DFT results

[PBEsol] cubic perovskite CsCdF3, +3% biaxial strain in the (111) plane, other dimensions held (remark: doubtful): hole effective mass (harmonic mean over directions) = 1.093 m0
[PBEsol] mercury zinc telluride HgZn2Te3 (P6_3mc) (remark: doubtful: the gap is so narrow that the bands may be inverted): hole effective mass (harmonic mean over directions) = 0.086 m0